Within scalar-relativistic Hartree-Fock, the isolated neutral Be–Ta diatomic system (lowest electronic state found, head-on collision, vs. center-of-mass energy) (remark: not checked against measurements; lacks spin-orbit coupling, which matters here) is found to have a turning-point distance for a collision energy of 1 eV of 1.893 angstrom, a turning-point distance for a collision energy of 3 eV of 1.695 angstrom, a turning-point distance for a collision energy of 10 eV of 1.363 angstrom, a turning-point distance for a collision energy of 30 eV of 1.060 angstrom and a turning-point distance for a collision energy of 100 eV of 0.798 angstrom. the isolated neutral C–In diatomic system (lowest electronic state found, head-on collision, vs. center-of-mass energy) was studied in scalar-relativistic ωB97M-V (remark: not checked against measurements), where its turning-point distance for a collision energy of 1 eV equals 1.629 angstrom, its turning-point distance for a collision energy of 3 eV equals 1.529 angstrom, its turning-point distance for a collision energy of 10 eV equals 1.336 angstrom, its turning-point distance for a collision energy of 30 eV equals 1.106 angstrom, its turning-point distance for a collision energy of 100 eV equals 0.842 angstrom and its turning-point distance for a collision energy of 300 eV equals 0.630 angstrom.